Crystal; Space group; Method; Bulk modulus B_0 [GPa]
Mg5N2TeBr2; I4/mmm, tetragonal; r2SCAN+rVV10; 38